Calculated properties

At the PET-MAD-S 1.6 (machine-learned potential) level, AlInMgSe4 [I-4, No. 82] shows a VRH shear modulus G of 18.05 GPa, a VRH Young's modulus of 45.95 GPa, an elastic stiffness coefficient c11 of 48.86 GPa, an elastic stiffness coefficient c12 of 21.12 GPa, an elastic stiffness coefficient c13 of 29.19 GPa and an elastic stiffness coefficient c33 of 47.82 GPa. At the MACE-MPA-0+D3(BJ) (machine-learned potential) level, OSrTeZn [Cmc21, No. 36] shows a VRH shear modulus G of 25.53 GPa, a VRH Young's modulus of 65.71 GPa, a Voigt-Reuss-Hill Poisson ratio ν_VRH of 0.287, a v_L (polycrystal) of 3.997 km/s, a polycrystalline transverse sound velocity of 2.184 km/s and a Debye temperature from elastic wave velocities of 254.9 K. According to HSE06, AlLaSn [P63/mmc] has a VRH shear modulus G of 42.48 GPa, a VRH Young's modulus of 104.8 GPa, an elastic stiffness coefficient c11 of 132.3 GPa, an elastic stiffness coefficient c12 of 54.07 GPa, an elastic stiffness coefficient c13 of 39.90 GPa and an elastic stiffness coefficient c33 of 81.29 GPa. According to PBEsol, CsInS2 [R-3m, No. 166] has a VRH shear modulus G of 22.09 GPa, a VRH Young's modulus of 57.25 GPa, an elastic stiffness coefficient c11 of 73.45 GPa, an elastic stiffness coefficient c12 of 35.07 GPa and an elastic stiffness coefficient c13 of 28.41 GPa. According to SevenNet-0 (machine-learned potential), Ge2Nb2TaTi [P4mm, No. 99] (remark: doubtful: the cell is unstable against strain in DFT) has a VRH shear modulus G of 42.91 GPa, a VRH Young's modulus of 119.6 GPa, an elastic stiffness coefficient c11 of 206.8 GPa, an elastic stiffness coefficient c12 of 186.6 GPa, an elastic stiffness coefficient c13 of 146.2 GPa and an elastic stiffness coefficient c33 of 325.7 GPa. According to PET-MAD-S 1.6 (machine-learned potential), Al2ScSi [Cmcm, No. 63] has a VRH shear modulus G of 35.64 GPa, a VRH Young's modulus of 94.45 GPa, a Voigt-Reuss-Hill Poisson ratio ν_VRH of 0.325, a v_L (polycrystal) of 6.665 km/s, a polycrystalline transverse sound velocity of 3.394 km/s and a Debye temperature from elastic wave velocities of 440.0 K. At the PET-MAD-S 1.6 (machine-learned potential) level, titanium orthosilicate (TiSiO4) [Cmmm, No. 65] shows a VRH shear modulus G of 150.4 GPa, a VRH Young's modulus of 377.2 GPa, a Voigt-Reuss-Hill Poisson ratio ν_VRH of 0.254, a v_L (polycrystal) of 10.33 km/s, a polycrystalline transverse sound velocity of 5.934 km/s and a Debye temperature from elastic wave velocities of 941.0 K. At the PET-OMat-S (machine-learned potential) level, Cs2NaLiTeSe [I212121] shows a VRH shear modulus G of 7.85 GPa, a VRH Young's modulus of 19.98 GPa, a highest Γ-point phonon frequency of the simulation cell of 253.4 cm-1, an energy of mixing ΔE_mix (reference states: Cs2NaLiTe2 and Cs2NaLiSe2, both in space group P-4m2) of 8.752 meV/atom, a Voigt-Reuss-Hill Poisson ratio ν_VRH of 0.273 and a v_L (polycrystal) of 2.552 km/s.